Simulation summary

Within DFT-HSE06, OH-containing Ge_3≡Ge dangling-bond site near the GeO₂/Ge(001) interface (depth in Ge = 1.5 Å, relative to interface 2) (remark: one site in one model; shallow levels aren't counted; a lower structure may be missing) is found to have a single stable charge state over the full range of EF in the Ge gap of 0.00 e.